| Formula | Symmetry | System | Method | Result |
|---|---|---|---|---|
| SrCo2(PO4)2 | P-1 | (001) slab, outermost layer Co, subsurface O | r2SCAN+U | local magnetic moment of the topmost Co atoms 2.52 μB |
| Yb2(C2O4)(HPO3)2·4H2O | P-1 | (100) slab, outermost layer OH (out of OH2), subsurface H (out of OH2) and O | r²SCAN | local magnetic moment of the topmost Yb atoms 0.93 μB |
| CuAuF5 | P-1 | (01-1) surface, ending in F over F and CuAuF | r²SCAN | local magnetic moment of the topmost Cu atoms 0.74 μB |
| FeNi3 | P6_3/mmc | (10-10) slab, outermost layer FeNi, subsurface 2 Ni | r²SCAN | local magnetic moment of the topmost Fe atoms 3.24 μB; local magnetic moment of the topmost Ni atoms 0.88 μB |